DFT results

| Crystal | Space group | Functional | Remark | Net moment [μB per atom] |
|---|---|---|---|---|
| chalcopyrite copper gallium diselenide | - | DFT-HSE06 | - | 0.00 |
| In4 Se8 Sn1 | R3m | r2SCAN+rVV10 | - | 0.00 |
| Sr3Ir | P-31m | r2SCAN+rVV10 | - | 0.00 |
| PdCd8In15Ge8As32 | I-4 | r2SCAN+rVV10 | - | 0.00 |
| La36 Mo5 O72 Te1 | P-1 | DFT-r2SCAN | - | 0.00 |
| Cd12 S1 Se15 Zn4 | R3m | r2SCAN+rVV10 | - | 0.00 |
| Sn3 Te4 | R-3m | r2SCANh | - | 0.00 |
| lithium metaarsenate | C2/c | r2SCAN+rVV10 | - | 0.00 |
| α-bismuth tantalate | - | DFT-r2SCAN | - | 0.00 |
| AgPd5Te8 | F-43m | DFT-r2SCAN | - | 0.00 |
| cesium magnesium chloride | P63/mmc | r2SCAN+rVV10 | - | 0.00 |
| MgMoN2 | P63/mmc | r2SCAN+rVV10 | - | 0.00 |
| Be1 Ga8 N8 O16 Zn15 | P1 | B3LYP | - | 0.00 |
| BaPd2As2 | P4/mmm | DFT-r2SCAN | - | 0.00 |
| F16 Mn7 | R-3 | r2SCAN+U | - | 0.00 |
| Pb3 Ti13 | Pmm2 | DFT-r2SCAN | the magnetic order is undecided | 0.00 |
| K3SbSe4 | R3c | r2SCAN+rVV10 | - | 0.00 |
| Ni4 Pb3 Sn1 | Pmmn | DFT-r2SCAN | - | 0.00 |
| Ge1 Si1 Sn2 | I-42d | DFT-HSE06 | - | 0.00 |
| U3Pt3Sn4 | I-43d | DFT-r2SCAN | - | 0.00 |
| Ga2 In1 P3 | Cc | DFT-r2SCAN | - | 0.00 |
| delta-Pd2Al3 | - | DFT-r2SCAN | - | 0.00 |
| Li2MgSi | P-43m | DFT-r2SCAN | - | 0.00 |
| B20 RuGe | P213 | DFT-r2SCAN | - | 0.00 |